[hybrid DFT (HSE06)] Al₆Ga₃ZrHf₂ (Fmmm, orthorhombic) (remark: without LO-TO splitting): ω_max(Γ) = 336 cm^-1
[PET-MAD-S 1.6 (machine-learned potential)] ordered HgS₀.₇₅Se₀.₂₅ (Pmm2, orthorhombic): bulk elastic modulus = 52 GPa
[PET-OMAD-S (machine-learned potential)] Cu₂TaW (P6̄m2, hexagonal): lowest ω_opt(Γ) (< 0 if imaginary) = 58.85 cm^-1
[PET-OMAD-S (machine-learned potential)] BaCdSn (P63/mmc): E_f = -0.6 eV/atom
[hybrid DFT (HSE06)] ordered Sr₀.₅Ca₀.₅O (R3̄m, rhombohedral): calculated bandgap = 4.9 eV
[DFT (r2SCAN)] Ga3Al4N7 (R3m): lowest ω_opt(Γ) (< 0 if imaginary) = 78.15 cm^-1, Tr(κL)/3 at 300 K = 115.1 W/(m·K), phonon thermal conductivity κph in the plane normal to c at 300 K = 142.6 W/(m·K), c-axis component of the lattice thermal conductivity tensor at 300 K = 60.08 W/(m·K), Tr(κL)/3 at 300 K with zero isotopic mass variance = 123.4 W/(m·K)
[r2SCAN+rVV10] AuH₄WNS₄ (I4̄, tetragonal) (remark: doubtful: it includes the strain energy of another functional's geometry): E_f = -0.4 eV/atom
[HSE12s+SOC] WCu2In (P4/mmm), on the lattice of WIr2In: calculated bandgap = 0.0 eV
[mBEEF] ZnPd₃ (Pm3̄m, cubic): average volume per atom = 14 Å3/atom
[r2SCAN+D3(BJ)] SnCd₂S₂Te (P3m1, trigonal): directionally averaged hole effective mass (harmonic mean) = 0.340 mₑ
[LDA+U] PtHgF6 (R-3) (remark: doubtful): conduction-band effective mass = 0.60 mₑ
[DFT (r2SCAN)] CuPtSr (P6̄m2, hexagonal): bulk resistivity at room temperature = 7 μΩ cm